Computed values

At the PBEsol+DMFT level, Hf₃Mn₂Ir (No. 123) shows a largest lasting moment of a d shell in the paramagnet of 0.394 μB, a largest instantaneous moment of a d shell of 1.841 μB and a mass enhancement of the quasiparticles of 1.366.